Q: What does r2SCAN on HSE06 geometries give for Ga incorporated on the Mg sublattice paired with Sc incorporated on the Mg sublattice (Ga_Mg–Sc_Mg) in magnesia (Fm-3m) (charge +1, spin 1/2, about C2v symmetry, nucleus: Mg with 6 O at 2.08 to 2.11 Å, 4.13 Å from the atom with the most spin, mean of 2 alike) (remark: this charge is never the stable one)?
A: The quadrupole coupling eQVzz/h of ²⁵Mg is 0.65 MHz and the net spin on the atom (in its Voronoi cell) is 0.007 electrons.